Simulation summary

Within DFT (r2SCAN), tetragonal RhPt3Zn4 (No. 123) (sheared by +4.5% between the [100] and [001] axes) is found to have a lowest optical phonon at the zone centre (negative if imaginary) of 69.72 cm⁻¹.
Within r2SCAN+D3(BJ), monoclinic Ga4TeSe2S (No. 6) is found to have a formation energy of -0.63 eV/atom.
Within hybrid DFT (HSE06), trigonal Ca2H2O2ClBr (No. 156) is found to have a calculated smallest direct gap of 5.703 eV.
Nb2PdSi2 (Immm) was studied in PET-OMat-S (machine-learned potential), where its volume equals 15.5 Å³/atom.
As measured, AlN (P63mc) has a formation enthalpy of -80 kcal/mol (291 K). AlN (R3m) was studied in PET-OMat-S+D3(BJ) (machine-learned potential), where its formation energy equals -1.54 eV/atom.
Within DFT (r2SCAN), rhombohedral Ga2AlB2Sb5 (No. 160) is found to have a formation energy of 0.14 eV/atom.
Within rSCAN, trigonal PbHgBe2Te4 (No. 156) is found to have a calculated band gap of 0.00 eV.
rhombohedral MgZn3O4 (No. 166) was studied in DFT (r2SCAN), where its mean lattice thermal conductivity at 300 K equals 7.070 W/(m K), its lattice thermal conductivity across the c axis at 300 K equals 7.750 W/(m K), its lattice thermal conductivity along the c axis at 300 K equals 5.710 W/(m K) and its mean lattice thermal conductivity at 300 K with a single isotope of each element equals 7.182 W/(m K).